First-principles data

With GGA-PBEsol, we obtain for a single Cu adatom on the Ta(110) surface alloy with 25 at.% Co in the outermost layer (remark: the added element's arrangement is assumed) a distance to the nearest Ta atom (at the easiest hop's saddle) of 2.49 Å, a height above the clean surface's outermost atom (at the easiest hop's saddle) of 2.04 Å, a Bader charge (at the easiest hop's saddle) of -0.35 e and a magnitude of its Hirshfeld spin moment (at the easiest hop's saddle) of 0.00 μB. With r2SCAN+rVV10, we obtain for an isolated Cu adatom on one Ta layer pseudomorphic with W(110) (remark: the added element's arrangement is assumed) a distance to the nearest Ta atom (at the easiest hop's saddle) of 2.52 Å, a height above the clean surface's outermost atom (at the easiest hop's saddle) of 2.07 Å, a Bader charge (at the easiest hop's saddle) of -0.37 e and a magnitude of its Hirshfeld spin moment (at the easiest hop's saddle) of 0.00 μB. Calculations on one Cl atom on the otherwise adsorbate-free, distorted (100) surface of cubic TaN with rev-vdW-DF2 (remark: a soft, vacancy-free slab, unlike the real crystal) yield a distance to the nearest Ta atom (at its lowest site) of 2.40 Å, a height above the clean surface's outermost atom (at its lowest site) of 2.05 Å, a Bader charge (at its lowest site) of -0.64 e and a magnitude of its Hirshfeld spin moment (at its lowest site) of 0.00 μB.